Calculated properties

Formula, Space group, Functional, Splitting of the top two valence bands [eV]
Cs2Na2P2Se6, C2/m, r2SCAN+rVV10, 0.26
K4AsH, C2/c, r2SCAN+rVV10, 0.00
K2UW2O10, Pnma, DFT-r2SCAN, 0.00
Cs3Mg2CdCl9, P-3m1, r2SCAN+rVV10, 0.00
Ag2CdGeCl6, R3, r2SCAN+rVV10, 0.23
FrInH4, I4_1/amd, DFT-r2SCAN, 0.27
Sr4AsI5, C2/m, r2SCAN+rVV10, 0.16
Bi2(SeO4)(TeO3)2, C2/c, DFT-r2SCAN, 0.00
anticotunnite Li2S, -, DFT-r2SCAN, 0.00
2H-WS2, -, r2SCAN+rVV10, 0.67
CuScW2O8, C2/c, DFT-r2SCAN, 0.00
Tb2ZrSe5, Pnma, DFT-r2SCAN, 0.13
Li5SiP3, Cc, DFT-r2SCAN, 0.16
K2Ir(NH3)Cl5, Pnma, DFT-r2SCAN, 0.00
C17H11BCl2F2N2O2, P-1, r2SCAN+rVV10, 0.00
BaCd2F6, P-31m, DFT-r2SCAN, 0.02
Sc2VO4(AsO4), I-4m2, DFT-r2SCAN, 0.12
Y6O5F8, P1, DFT-r2SCAN, 0.19
huntite-type ErAl3(BO3)4, -, DFT-r2SCAN, 0.00
Te, R-3, r2SCAN+rVV10, 0.00
Sr2BiAlTe5, Cmc2_1, r2SCAN+rVV10, 0.09
K2TlInBr4, P2/m, r2SCAN+rVV10, 0.62
RbPbGaF6, P312, DFT-r2SCAN, 1.42
melilite-type Ca2BeSi2O7, -, DFT-r2SCAN, 0.00
ScSb3Te6, R-3m, r2SCAN+rVV10, 0.15
CeZr7O16, P1, DFT-r2SCAN, 0.12
Ra2HgSn, Fm-3m, DFT-r2SCAN, 0.51
K2HgBr4, Pbam, r2SCAN+rVV10, 0.27
Dy4Si3S12, P2_1/c, DFT-r2SCAN, 0.00
SnRuTe, P21/c, DFT-r2SCAN, 0.00
Ca3Te2S, P-3m1, r2SCAN+rVV10, 0.00
C26H20B2Br2N4O4, P-1, r2SCAN+rVV10, 0.07